r2SCAN shifted to the HSE06 gap predicts that RaHg2F8 (radium mercury fluoride) (I422, no. 97) has a refractive index in the long-wavelength limit of 1.69, an ε_inf of 2.84, an optical constant n at 589 nm of 1.77, a Δn(λ → ∞) of 0.111, a 589 nm birefringence of 0.168 and a direct optical absorption onset E_onset at 1 μm⁻¹ of 2.37 eV.